Calculated properties

ZnRh<sub>2</sub>Ta [I4/mmm] was studied in BEEF-vdW, where its DOS near E<sub>F</sub> (about ±0.4 eV) equals 0.363 states/eV per atom.
F substituting for O in RhCs<sub>4</sub>O<sub>4</sub> [I4/m] (1 in 16) was studied in HSE06 hybrid DFT (remark: not the ground state), where its unit-cell parameter c equals 5.894 angstrom, its average distance from the dopant site to its nearest neighbor equals 2.742 angstrom and its volumetric strain based on volume per atom equals 2.698 %.
normal spinel Ga<sub>2</sub>MgO<sub>4</sub> was studied in GW (G0W0 from r2SCAN), where its computed band gap E<sub>g</sub> equals 5.7 eV.
Cs substituting for K in ReKO<sub>4</sub> [C2/c] (1 in 4) was studied in DFT-LDA (remark: doubtful: it includes the strain energy of another functional's geometry), where its energy of substitution equals 0.3 eV.